Calculated properties

* cubic ordered Ta0.5Nb0.5W0.5Mo0.5 [F-43m, #216]: TM D(E) averaged from about 0.2 eV below to about 0.2 eV above E_F 0.663 states/eV per atom, ⟨v_F⟩ 7.122 10⁵ m/s
* orthorhombic ordered Hf1.5Ti0.5Sn [Fmm2, #42]: DFT (PBEsol) lowest optical phonon frequency at Γ (imaginary shown as negative) 40.38 cm^-1
* tetragonal LiMg2GaS4 [I-42m, #121]: SG4 ε_∞ (isotropic average) 4.476, directionally averaged long-wavelength refractive index 2.116, refractive index difference n_e − n_o 0.037
* monoclinic Pt6CdAg3 [Pm, #6], (010) biaxial strain, ε = +2.25%: PET-OMAD-S (machine-learned potential) (remark: without LO-TO splitting) top zone-centre optical mode 199 cm^-1
* monoclinic MgMoSe4 [C2/c, #15]: optB88-vdW (remark: doubtful: it includes the strain energy of another functional's geometry) formation energy from the elements -0.51 eV per atom
* trigonal CaLaPd2As2 [P-3m1, #164]: r2SCAN meta-GGA formation energy from the elements -1.25 eV per atom
* cubic Ga3BN4 [P-43m, #215]: HSE06 hybrid DFT cell volume per atom 9.8 Å³ per atom
* orthorhombic Zr2Fe2Al [Immm, #71], +3% axial strain in the [100] direction: EAM (force field) cell volume per atom 16.7 Å³ per atom
* cubic TiRh7 [Fm-3m, #225], (001) biaxial strain, ε = +3%: DFT (PBEsol) cell volume per atom 14.0 Å³ per atom
* orthorhombic LaZnGa [Ima2, #46]: MACE-MPA-0 (machine-learned potential) (remark: without LO-TO splitting) top zone-centre optical mode 179 cm^-1
* tetragonal Ga2BiSb [P-4m2, #115]: r2SCAN meta-GGA density ρ 6.417 g/cm3, nearest-neighbor distance averaged over all atoms 2.691 angstrom, mean separation ⟨d⟩ between antimony and its 4 closest neighbors 2.678 angstrom, mean separation ⟨d⟩ between bismuth and its 4 closest neighbors 2.729 angstrom
* tetragonal ordered Al0.25Ga0.75N [I-42m, #121]: r2SCAN+D3(BJ) static dielectric constant κ 9.2